Calculations on GaMg2SbO6 (R3, no. 146) with r2SCAN meta-GGA yield a lattice thermal conductivity along the a axis at room temperature from the Boltzmann transport equation with r2SCAN of 11.86 W m-1 K-1, a lattice thermal conductivity along the b axis at room temperature (BTE, r2SCAN) of 11.86 W m-1 K-1, a c-axis κ_lat at room temperature from first-principles Boltzmann transport (r²SCAN) of 13.62 W m-1 K-1, a cutoff MFP giving half of the total lattice thermal conductivity at room temperature by the BTE with the r2SCAN meta-GGA of 71.7 nm, an isotope-pure κph at room temperature, averaged over directions (BTE, r2SCAN) of 12.56 W m-1 K-1 and a four-phonon (4ph) share of scattering among the phonons responsible for heat transport at room temperature from the Peierls–Boltzmann equation in r2SCAN of 4.0 %. With r2SCAN+rVV10, we obtain for ZnInAsTe (R3m) a lattice thermal conductivity along the a axis at room temperature from the Boltzmann transport equation with r2SCAN of 13.20 W m-1 K-1, a lattice thermal conductivity along the b axis at room temperature (BTE, r2SCAN) of 13.20 W m-1 K-1, a c-axis κ_lat at room temperature from first-principles Boltzmann transport (r²SCAN) of 10.54 W m-1 K-1, a cutoff MFP giving half of the total lattice thermal conductivity at room temperature by the BTE with the r2SCAN meta-GGA of 195.8 nm, an isotope-pure κph at room temperature, averaged over directions (BTE, r2SCAN) of 12.50 W m-1 K-1 and a four-phonon (4ph) share of scattering among the phonons responsible for heat transport at room temperature from the Peierls–Boltzmann equation in r2SCAN of 15.1 %. With r2SCAN meta-GGA, we obtain for Hf2ZrN4 (Cmcm) a lattice thermal conductivity along the a axis at room temperature from the Boltzmann transport equation with r2SCAN of 19.64 W m-1 K-1, a lattice thermal conductivity along the b axis at room temperature (BTE, r2SCAN) of 9.60 W m-1 K-1, a c-axis κ_lat at room temperature from first-principles Boltzmann transport (r²SCAN) of 8.22 W m-1 K-1, a cutoff MFP giving half of the total lattice thermal conductivity at room temperature by the BTE with the r2SCAN meta-GGA of 18.3 nm, an isotope-pure κph at room temperature, averaged over directions (BTE, r2SCAN) of 12.64 W m-1 K-1 and a four-phonon (4ph) share of scattering among the phonons responsible for heat transport at room temperature from the Peierls–Boltzmann equation in r2SCAN of 10.8 %. With r2SCAN+rVV10, we obtain for ZnAg2SiTe4 (I-42m, no. 121) a lattice thermal conductivity along the a axis at room temperature from the Boltzmann transport equation with r2SCAN of 1.40 W m-1 K-1, a lattice thermal conductivity along the b axis at room temperature (BTE, r2SCAN) of 1.40 W m-1 K-1, a c-axis κ_lat at room temperature from first-principles Boltzmann transport (r²SCAN) of 0.92 W m-1 K-1, a cutoff MFP giving half of the total lattice thermal conductivity at room temperature by the BTE with the r2SCAN meta-GGA of 14.4 nm, an isotope-pure κph at room temperature, averaged over directions (BTE, r2SCAN) of 1.26 W m-1 K-1 and a four-phonon (4ph) share of scattering among the phonons responsible for heat transport at room temperature from the Peierls–Boltzmann equation in r2SCAN of 21.8 %.